First-principles data

With r²SCAN, we obtain for Pd$_{4}$NiCuSn$_{2}$ (#47) (+4.5% shear strain between [010] and [001]) a calculated E$_{g}$ of 0.0 eV.
With PBEsol, we obtain for Ta$_{5}$VCoSb (#25) a polycrystalline P-wave velocity of 4.677 km s⁻¹, a speed of sound (shear waves, polycrystal) of 2.387 km s⁻¹ and a Θ$_{D}$ (elastic) of 312.6 K.
With MACE-MPA-0 (machine-learned potential), we obtain for Ti$_{2}$WHf$_{3}$ (#123) a ΔH$_{f}$ of 0.1 eV/atom.
With AM05, we obtain for InAl$_{2}$As$_{3}$ (#8) (Cm order) a relative energy vs. Cc ordering of 8.530 meV/atom.
With r²SCAN, we obtain for HfTi$_{3}$O$_{8}$ (#8) (-1% biaxial strain in the (001) plane) a calculated E$_{g}$ of 2.7 eV.
Calculations on MnSTe (#216) with vdW-DF-cx yield a lowest optical phonon frequency at Γ (imaginary shown as negative) of 105.0 1/cm.
With MVS, we obtain for LaFe$_{4}$Al$_{8}$ (#139) (at 5 GPa) an average DOS within approximately ±0.4 eV of the Fermi level of 0.527 states/eV per atom, a spin polarization near the Fermi level of -45.72 % and a maximum spin magnetic moment on a single atom of 2.400 μ_B.
With MACE-MPA-0 (machine-learned potential), we obtain for Ag2In2STe3 (C2) (at 3 GPa) a volume of 30 A^3/atom.